Calculated properties

ordered TiFeRhAl0.5Ga0.5 [P-4m2] was studied in DFT-PBEsol (remark: without LO-TO splitting), where its highest-frequency Γ mode without LO–TO splitting equals 391 cm⁻¹.
Within PET-MAD-S 1.6 (machine-learned potential), LaRhGa4Si2 [P4/mmm] (remark: without LO-TO splitting) is found to have a highest-frequency Γ mode without LO–TO splitting of 476 cm⁻¹.
Within MACE-MPA-0 (machine-learned potential), ZnSnCl6 [P312] (remark: without LO-TO splitting) is found to have a highest-frequency Γ mode without LO–TO splitting of 303 cm⁻¹.
Within PET-OMat-S (machine-learned potential), LuAuSnS3 [Cmcm] (remark: without LO-TO splitting) is found to have a highest-frequency Γ mode without LO–TO splitting of 338 cm⁻¹.